Q: What does r2SCAN ΔSCF on r2SCAN+rVV10 geometries give for a surface Hf atom (bonded to 6 O, and to O of the adsorbate; 1.9 Å below the adsorbate-free surface's top heavy atom; one of 2 alike) beside the adsorbed product of the step W(CO)6 → W(CO)5* + CO on hydroxylated monoclinic HfO2(-111), with 2.3 terminal OH and 2.3 bridging OH per nm² (coverage 0.76 per nm²) (remark: its lab check passed, but had no case like this; its calibration, in a metal, may not carry over; the product may have lower forms; less sure for a transition metal in a compound)?
A: The Hf 4f7/2 BE (vs. E_vac of the adsorbate-free surface, one-point calibration to experiment) is 21.50 eV.